monoclinic HfO2 (P21/c), F on O's site next to Si on Hf's site, charge 0, spin 1/2, on the O site with 3 Hf at a mean 2.08 Å, about C1 symmetry, nucleus: Hf with 7 O at 2.03 to 2.24 Å, 3.48 Å from the atom with the most spin by DD-PBE0 on HSE06 geometries (remark: the isotropic part lacks core polarization) => Hf-177 isotropic HFCC 9.30 MHz, ¹⁷⁷Hf anisotropic hyperfine parameter b (A∥ = a + 2b) 0.79 MHz